Calculated properties

Formula & Symmetry & System & Method & Remark & Result \\
\hline
InGa$_3$Se$_3$S & P3m1, No. 156 & pressure: 4.5 GPa & DFT (LDA) & - & harmonic average of the effective mass of holes over crystal directions 0.165 m_e \\
ZrGeSiO$_6$ & P2, No. 3 & - & DFT-PBE & doubtful & harmonic average of the effective mass of holes over crystal directions 2.692 m_e \\
AlB$_2$N$_3$ & Fmm2, No. 42 & - & rev-vdW-DF2 & doubtful & harmonic average of the effective mass of holes over crystal directions 1.012 m_e \\
AgAuF4 & I4/mcm & - & PBE+D3(BJ) & - & harmonic average of the effective mass of holes over crystal directions 3.059 m_e \\
Cs$_2$Sn$_2$Cl$_3$Br$_3$ & Pmm2, No. 25 & (001) biaxial strain, ε = +2.4% & DFT-PBEsol & - & harmonic average of the effective mass of holes over crystal directions 0.094 m_e; strain energy 4.006 meV per atom; average in-plane stress (tensile positive) 0.727 GPa \\
In$_2$BAlN$_4$ & Cm, No. 8 & - & DFT-PBE & - & harmonic average of the effective mass of holes over crystal directions 1.238 m_e \\
HfTiS$_4$ (hafnium titanium sulfide) & Pc, No. 7 & - & AM05+U & - & harmonic average of the effective mass of holes over crystal directions 0.309 m_e \\
Hf$_4$SO$_7$ & P1, No. 1 & uniaxial strain ε = -1% along [010] & DFT-PBE & - & harmonic average of the effective mass of holes over crystal directions 1.721 m_e \\
As$_3$N$_5$ & Imm2, No. 44 & (100) biaxial strain, ε = +2.4% & DFT-r2SCAN & - & harmonic average of the effective mass of holes over crystal directions 1.429 m_e; strain energy 5.847 meV per atom; average in-plane stress (tensile positive) 3.641 GPa \\
GaB$_3$N$_2$P$_2$ & Imm2, No. 44 & - & GFN1-xTB (tight binding) & doubtful & harmonic average of the effective mass of holes over crystal directions 0.490 m_e \\
HfZrO4 & Pc & at 4 GPa & DFT-PBE & doubtful & harmonic average of the effective mass of holes over crystal directions 2.537 m_e \\
α-Ga$_2$O$_3$ & R$\bar{3}$c, No. 167 & - & PBE+D3(BJ) & - & harmonic average of the effective mass of holes over crystal directions 1.406 m_e \\